First-principles data

According to DFT-r2SCAN, orthorhombic K₂PbMnS₄ [I222, orthorhombic] has a calculated E_g^dir of 0.31 eV. At the r2SCAN0 level, orthorhombic Li₂BeF₄ [Pbam, orthorhombic] shows a calculated E_g^dir of 12.70 eV, a ρ of 2.99 g cm⁻³ and an energy relative to competing phases of 146 meV per atom. At the r2SCAN+D4 level, rhombohedral Li₅BiS₄ [R3̄m, rhombohedral] shows a calculated E_g^dir of 1.81 eV. According to DFT-HSE06, trigonal LuZnON [P3m1, trigonal] has a calculated E_g^dir of 3.15 eV.